Computed values

1. monoclinic B2Ga2LuY3 (space group Cm): r2SCAN ρ 6.322 g/cm^3, mean nearest-neighbour distance 2.575 Å, a-axis lattice constant 8.270 Å, lattice constant b 7.462 Å, c lattice constant 5.532 Å, lattice angle β of the conventional cell 112.0 °